DFT results

## In3GaP4 (space group Cm)
PET-OMat-S (machine-learned potential) results
lowest optical phonon at the zone centre (negative if imaginary): 52.74 cm⁻¹

## PtPdSi2 (space group P21/m), biaxially strained by -2% in the (010) plane
PET-OMat-S (machine-learned potential) results
lowest optical phonon at the zone centre (negative if imaginary): 41.12 cm⁻¹

## Li2CuP (space group Cmcm)
PET-OMat-S (machine-learned potential) results
lowest optical phonon at the zone centre (negative if imaginary): 90.02 cm⁻¹

## Ge3Si (space group C2/m)
PET-MAD-S 1.6 (machine-learned potential) results
lowest optical phonon at the zone centre (negative if imaginary): 67.53 cm⁻¹